Calculated properties

compound; space group; case; theory; remark; result
α-quartz SiO2; P3221; C on Si's site next to a vacancy of O, net spin 0 μB at charge -2 and 1 μB at charge -3, in a metastable form at charge -2; r²SCAN; "it has rearranged away from the named sites; an unsure charge correction; other motions may carry the capture; one vibration describes it poorly; from an extrapolated curve; such barriers missed their lab check, and real ones can be far lower"; Marcus hole-capture barrier, q = -3 1.08 eV
4H-SiC; -; interstitial C neighboring a P dopant on a C site, k-type C site, M = 1 μB (q = +2), M = 0 μB (q = +1), metastable structure at q = +1; HISS; "the pair isn't bound at some charges; other motions may carry the capture; such barriers missed their lab check, and real ones can be far lower"; Marcus barrier for electron capture in charge state +2 1.26 eV